{"formula": "Tb4Si2O7S3", "sg": "I41/amd", "xc": "r²SCAN", "mean Bader charge (Tb) [e]": 2.15, "mean Bader charge (Si) [e]": 3.31, "mean Bader charge (O) [e]": -1.61, "mean Bader charge (S) [e]": -1.32}
{"formula": "YbHfO3", "sg": "Pnma", "xc": "r²SCAN", "mean Bader charge (Yb) [e]": 1.67, "mean Bader charge (Hf) [e]": 2.62, "mean Bader charge (O) [e]": -1.43}
{"formula": "LaYPt4Sn2", "sg": "P-6m2, No. 187", "xc": "r²SCAN", "mean Bader charge (La) [e]": 1.66, "mean Bader charge (Y) [e]": 1.84, "mean Bader charge (Pt) [e]": -1.17, "mean Bader charge (Sn) [e]": 0.59}
{"formula": "LaAuTe2", "sg": "P-42_1m, No. 113", "xc": "r²SCAN+rVV10", "mean Bader charge (La) [e]": 1.70, "mean Bader charge (Au) [e]": -0.32, "mean Bader charge (Te) [e]": -0.69}
{"formula": "AuGaS2", "sg": "R-3m, No. 166", "xc": "r²SCAN", "mean Bader charge (Au) [e]": 0.18, "mean Bader charge (Ga) [e]": 1.39, "mean Bader charge (S) [e]": -0.78}
{"formula": "Mg2HfZrRh4", "sg": "P4/mmm, No. 123", "xc": "r²SCAN", "mean Bader charge (Mg) [e]": 1.58, "mean Bader charge (Hf) [e]": 1.66, "mean Bader charge (Zr) [e]": 1.65, "mean Bader charge (Rh) [e]": -1.62}
{"formula": "Mn2Fe5AlB2", "sg": "P4/mbm, No. 127", "xc": "r²SCAN", "mean Bader charge (Mn) [e]": 0.72, "mean Bader charge (Fe) [e]": -0.40, "mean Bader charge (Al) [e]": 1.82, "mean Bader charge (B) [e]": -0.63}
{"formula": "Fe14GaGe", "sg": "Cmmm", "xc": "r²SCAN", "mean Bader charge (Fe) [e]": 0.04, "mean Bader charge (Ga) [e]": -0.08, "mean Bader charge (Ge) [e]": -0.43}
{"formula": "MgZr2S4", "sg": "P2/m, No. 10", "xc": "r²SCAN", "mean Bader charge (Mg) [e]": 1.70, "mean Bader charge (Zr) [e]": 1.92, "mean Bader charge (S) [e]": -1.38}
{"formula": "La4AuAl", "sg": "P2_1/m, No. 11", "xc": "r²SCAN", "mean Bader charge (La) [e]": 0.88, "mean Bader charge (Au) [e]": -1.91, "mean Bader charge (Al) [e]": -1.62}
{"formula": "TiCrGaC", "sg": "P-6m2, No. 187", "xc": "r²SCAN", "mean Bader charge (Ti) [e]": 1.49, "mean Bader charge (Cr) [e]": 1.02, "mean Bader charge (Ga) [e]": -0.70, "mean Bader charge (C) [e]": -1.80}
{"formula": "Ca2ZrTiGe2O10", "sg": "P-1, No. 2", "xc": "r²SCAN", "mean Bader charge (Ca) [e]": 1.64, "mean Bader charge (Zr) [e]": 2.72, "mean Bader charge (Ti) [e]": 2.38, "mean Bader charge (Ge) [e]": 2.46, "mean Bader charge (O) [e]": -1.33}